We ran DSH on Ca2H3Br [P-3m1] and found that its calculated band gap is 3.3 eV.

When V₂MnS₂Se₂ [C2/m] (↑↑ spin arrangement) is calculated with DFT (LDA), the net moment is 0.3 μB per atom.

We ran DFT (LDA) on TiMnAs [P-62m] (spins 120° order) (remark: doubtful: the average over energy may be far from the value at the Fermi level itself, and can even change the other way) and found that its density of states within about 0.2 eV of the Fermi level is 0.595 states/eV per atom.

When Ni₂Pt₃GeSi₄ [Amm2] is calculated with DFT-r2SCAN, the density of states within about 0.2 eV of the Fermi level is 0.421 states/eV per atom.

When Sn₂Cu₄MgSr [R3̄m] is calculated with SevenNet-l3i5 (machine-learned potential), the elastic constant C44 is 14.64 GPa, the Poisson's ratio (Hill average) is 0.409, the longitudinal speed of sound in a polycrystal is 3.533 km/s, the transverse speed of sound in a polycrystal is 1.389 km/s and the elastic Debye temperature is 175.2 K.

We ran WC on indium bismuthide [P6₃/mmc] and found that its density of states within about 0.2 eV of the Fermi level is 0.577 states/eV per atom and its mean Fermi velocity is 8.057 10⁵ m/s.

We ran CHGNet 0.3.0 (machine-learned potential) on Pt8SeS7 [P1] (-1.6% uniaxial strain along [010]) and found that its energy relative to the unstrained cell is 0.628 meV/atom and its uniaxial stress, positive in tension is -0.711 GPa.

We ran DFT-HSE06 on CsNa4Cl5 [Immm] and found that its density is 2.432 g/cm³, its mean distance to the nearest neighbour is 2.828 Å, its lattice constant a is 4.097 Å, its lattice constant b is 6.328 Å, its lattice constant c is 21.18 Å and its mean distance from the Cs site to its 6 nearest neighbours is 3.278 Å.